Calculated properties

β-gallium oxide in C2/m, O(i)–Hf(Ga) center, charge 0, spin 1/2, on the Ga site with 6 O at a mean 2.00 Å, about C1 symmetry, nucleus: Ga with 5 O at 1.86 to 2.00 Å, 2.0 Å from the atom with the most spin; HSE06 hybrid DFT (remark: this charge is never the stable one; the isotropic part lacks core polarization); smallest-magnitude principal value of the ⁶⁹Ga hyperfine tensor: -89.9 MHz; ⁶⁹Ga A-tensor eigenvalue of intermediate magnitude: -92.7 MHz; ⁶⁹Ga A-tensor eigenvalue of largest magnitude: -98.3 MHz
Co(acac)3 adsorbed on Co/Si-terminated CoSi2(110), acac: acetylacetonate; r2SCAN+rVV10//rev-vdW-DF2 (remark: the same calculation in rev-vdW-DF2 missed its lab check); E_ads (negative if bound): -2.53 eV; formation energy (reference phases: Co(s), CH4(g), H2O(g), H2(g)): 15.15 eV
GaEt3 adsorbed on 4H-SiC(0001), with one H on each top Si atom, coverage 1.02 per nm², intact; RPBE-D3//r2SCAN+rVV10 (remark: not checked against measurements); adsorption energy E_ads (negative = exothermic): -0.61 eV
an extra W atom in hydrogenated amorphous silicon carbonitride (SiCN:H) with 39% H, charge +2, Fermi level at mid-gap, mean over cells' lowest sites; PBEsol on r2SCAN geometries (remark: not checked against measurements; the glass is a bond-switching model; the glass settled further in some cells; this method may prefer other sites); solution energy referenced to bulk W: 5.56 eV; solution energy relative to a free W atom: -3.58 eV